First-principles data

formula, symmetry, theory, remark, result
monoclinic AgMn₁₅Sr₈Sb₁₆, "Cm, no. 8", r2SCAN+rVV10, -, largest atomic moment 4.26 μB; magnetisation 0.05 T; size of the spin polarisation at Fermi level 6 %; lead of parallel spins over the best other order -198 meV per magnetic atom
A15 V₃Si, "Pm-3n, no. 223", r2SCAN+rVV10, the magnetic order is undecided, magnetic moment 0.18 μB/atom
tetragonal SnCdAg₂Te₄, "I-4, no. 82", a fit to the RPA's screening (on r2SCAN's bands), -, inverse range of the screening 1.13 Å⁻¹
rhombohedral Sb₂TeSe₂, "R3m, no. 160", HSE06, -, theoretical band gap 0.68 eV